Within r2SCAN+rVV10 with HSE06 band edges, N replacing S (N_S) in Mo2Se3S (P3m1, No. 156) is found to have a (0/-1) thermodynamic transition level above the valence band edge of 0.32 eV and a (0/-1) thermodynamic transition level below the conduction band edge of 0.90 eV.